| crystal | symmetry | system | method | remark | result |
|---|---|---|---|---|---|
| otherwise clean InP(110) | - | reaction SH* → S* + H* (decomposition of an adsorbed fragment; the group's H moves to a surface P atom that is three or more bonds from its site, and its S atom bonds to a surface In atom that is two bonds from its site) at two bonded surface atoms (In-SH and P-H), 1.47 nm² cell | transition-state theory on r2SCAN+rVV10 | this method missed its lab check on barriers | log₁₀ of the first-order rate constant for crossing the barrier from the start of the path, in s⁻¹, at 400 °C 8.0; log₁₀ of the first-order rate constant for crossing the barrier from the start of the path, in s⁻¹, at 550 °C 8.7; log₁₀ of the first-order rate constant for crossing the barrier from the start of the path, in s⁻¹, at 700 °C 9.1 |
| fluorinated anatase TiO2(101) surface with terminal and bridging F densities of 5.2 and 5.2 nm⁻² | - | etch step *TiF + HF(g) → *TiF-F + H (on 1 O), where F is shared with Ti (HF splitting its H-F bond), at a site with one Ti that starts bonded to O at 1.86, O at 1.93, O at 1.93, O at 1.96, O at 2.00 and F at 1.98 Å, 1.16 nm² cell | HSE06-D3(BJ)//r2SCAN+rVV10 | the product has a lower form | theoretical bandgap of the thin slab with surface states in the adsorbed-product configuration 4.08 eV |
| amorphous multicomponent oxide with In, Ga and Zn cations in a mole ratio of 1:4:1 | - | O atom (bonded to 3 Ga and 1 Zn; to 2 Ga and 1 Zn without the defect; 2.92 Å from the defect) at an O vacancy (charge +2; the missing O was bonded to 3 Ga; nearest metals Ga at 2.4 Å, Ga at 2.8 Å, Ga at 2.9 Å, Ga at 3.2 Å and Ga at 3.3 Å) | DFT (r2SCAN) | such values missed their lab check; a learned potential made the glass; includes a lasting rearrangement of the glass; the sign means little, as η is near 1 | ¹⁷O QCC (C_Q) -2.54 MHz; electric-field-gradient (EFG) asymmetry η 0.95 |
| adsorbed C2H5 on a molybdenum (110) surface already covered with 1.7 ethylbenzene molecules per square nanometer | - | 1.75 nm² cell, PhEt: ethylbenzene | RPBE//rev-vdW-DF2 | the same calculation in rev-vdW-DF2 missed its lab check on clean surfaces; the search may have missed a lower arrangement of the layer; the clean surface's cell may differ in width | change in adsorption energy relative to the clean surface (positive = weaker binding) 0.28 eV |
| amorphous Ta2O5 with 4.7 OH/nm² | - | reaction O-H* + O-TaCl4* → (O)2TaCl3* + HCl (later ligand exchange; following O-H* + TaCl5 → O-TaCl4* + HCl; the grafted Ta is bonded to one O of the surface; one surface proton has also moved), 1.27 nm² slab cell | r2SCAN+rVV10 | may be largely strain; one patch of a glass that a learned potential made | zero-point energy correction to the reaction energy to the separated products -0.11 eV |
| SiC | P63mc | B on Si's site at the Si core of the basal 90° Shockley partial, 4H polytype, Burgers vector 1/3⟨1-100⟩, line along ⟨11-20⟩, glide plane (0001), core structure: glide set, with the single-period reconstruction, one defect per 12.3 Å of line | DFT (r2SCAN) | not checked against measurements | +1/0 charge-state transition energy at the dislocation core, referenced to the bulk valence band edge 1.10 eV; 0/-1 charge-state transition energy at the dislocation core, referenced to the bulk valence band edge 1.56 eV; Fermi level above the bulk VBM at which the defect in the bulk changes between charge states 0 and -1 0.12 eV |
| gaseous SiCl3(NMe2) | - | name: trichloro(dimethylamino)silane | G0W0@ωB97X-D3(BJ)//ωB97X-D3(BJ) | not checked against measurements | IE of occupied level 15, numbered from the top with degenerate levels merged 21.4 eV; IE of occupied level 16, numbered from the top with degenerate levels merged 23.5 eV; IE of occupied level 17, numbered from the top with degenerate levels merged 25.3 eV; IE of occupied level 18, numbered from the top with degenerate levels merged 26.2 eV; IE of occupied level 19, numbered from the top with degenerate levels merged 28.6 eV |
| Al1 N1 | P63mc | (10-11) surface, wurtzite phase, slab thickness 18.9 Å, relaxed (1×1), cut between atomic layers spaced 0.39 Å, both faces ending in Al, for the Al atom lying 2.08 Å deeper than the outermost atom of one face | DFT (r2SCAN) | may depend on the slab's thickness | out-of-plane displacement Δz from the bulk site (positive outward) 0.00 Å; in-plane shift Δr∥ from the bulk lattice site 0.02 Å; net Bader charge 2.41 e; minimum Al-N distance 1.877 Å; atomic moment μat 0.00 Bohr magnetons |